First-principles data

We ran GGA-PBEsol on tetragonal ZrMgF₆ (space group P4/mmm) (ordered P4/mmm structure with 33% unlike-atom pairs) and found that its energy per atom referenced to the Fm-3m atomic arrangement is 273.6 meV per atom.